* Rh(acac)3 adsorbed on Rh(100), acac: acetylacetonate: detailed balance with unit sticking on optB88-vdW//rev-vdW-DF2 (remark: the same calculation in rev-vdW-DF2 missed its lab check on binding energies) log10 k_des (s⁻¹) at 200 °C -9.9, log10 k_des (s⁻¹) at 300 °C -4.3, log10 k_des (s⁻¹) at 400 °C -0.5
* CH₄ adsorbed on the Al/Ru-terminated RuAl(110) surface: detailed balance with unit sticking on optB88-vdW//rev-vdW-DF2 (remark: the same calculation in rev-vdW-DF2 missed its lab check on binding energies) log10 k_des (s⁻¹) at 200 °C 11.0, log10 k_des (s⁻¹) at 300 °C 11.3, log10 k_des (s⁻¹) at 400 °C 11.4
* CH₃CHCHC(CH₃)O surface species on a Ni₂Al₃(101̄1) slab with aluminum termination: detailed balance with unit sticking on r²SCAN+rVV10//rev-vdW-DF2 (remark: the same calculation in rev-vdW-DF2 missed its lab check on binding energies) log10 k_des (s⁻¹) at 200 °C -16.8, log10 k_des (s⁻¹) at 300 °C -10.6, log10 k_des (s⁻¹) at 400 °C -6.2
* Al(C2H5)2(dmap) adsorbed on Al/Cu-terminated θ-CuAl2(101), dmap: 1-dimethylamino-2-propoxide: detailed balance with unit sticking on optB88-vdW//rev-vdW-DF2 (remark: the same calculation in rev-vdW-DF2 missed its lab check on binding energies) log10 k_des (s⁻¹) at 200 °C 0.7, log10 k_des (s⁻¹) at 300 °C 3.8, log10 k_des (s⁻¹) at 400 °C 5.9